DFT results

Calculations on KLi2Si2Zn2 (space group R-3m) with r2SCAN meta-GGA yield a net spin moment of 0.00 μ_B/atom. With r2SCAN meta-GGA, we obtain for Al2Pt2Y (space group P4/nmm) a net spin moment of 0.00 μ_B/atom. With GGA-PBEsol, we obtain for Pd2Si2Y (space group I4/mmm) a net spin moment of 0.00 μ_B/atom. With r2SCAN+rVV10, we obtain for Br6Cd3Hg3Sb2 (space group P-3m1) a net spin moment of 0.00 μ_B/atom. Calculations on rock-salt RbH (space group Fm-3m) with HSE06 hybrid DFT yield a net spin moment of 0.00 μ_B/atom. With GGA-PBEsol, we obtain for BaNa2O (space group P4/nmm) a net spin moment of 0.00 μ_B/atom. With r2SCAN+rVV10, we obtain for Th3P4-type La3Te4 a net spin moment of 0.00 μ_B/atom. Calculations on Cs2O3Sn2 (space group C2/c) with r2SCAN+rVV10 yield a net spin moment of 0.00 μ_B/atom.